First-principles data

formula & system & functional & remark & result \\
\hline
Ru(10-15): P2* → 2 P* & - & harmonic transition-state theory on r2SCAN+rVV10//rev-vdW-DF2 & the same calculation in rev-vdW-DF2 missed its lab check on barriers; the saddle has no imaginary mode on a rigid slab & log10 of the rate constant of the forward reaction in s⁻¹ at 200 °C 12.2; log10 of the rate constant of the forward reaction in s⁻¹ at 300 °C 12.3; log10 of the rate constant of the forward reaction in s⁻¹ at 400 °C 12.3; log10 kb (s⁻¹ per site, unit coverages) at 300 °C -4.4 \\
reaction MoH2Cp2* → MoH2(cyclo[CCHCHCHCH])(Cp)* + H* on Mo(110) precovered with 11.4 NH per nm² & slab cell with a surface area of 1.75 nm² & harmonic transition-state theory on rev-vdW-DF2 & this method missed its lab check on clean surfaces' barriers; it may split as it lands; the layer rearranges into a higher form than its reference, and a lower one may exist; the barrier may be too low, as DFT didn't follow the whole path; may be too fast, as any rise to the separated fragments isn't counted & log10 of the rate constant of the forward reaction in s⁻¹ at 200 °C -1.7; log10 of the rate constant of the forward reaction in s⁻¹ at 300 °C 0.7; log10 of the rate constant of the forward reaction in s⁻¹ at 400 °C 2.5 \\